First-principles data

Q: What does PBEsol give for a sheet of Pb3Ge5S3Se5 (on the lattice of Sn3Ge5S3Se5) (remark: doubtful)?
A: The electron affinity is 4.36 eV.

Task: estimate the LDA result for a sheet of InGaSe2 (+2.25% biaxial strain in its plane) (remark: doubtful).
Answer: electron affinity 4.87 eV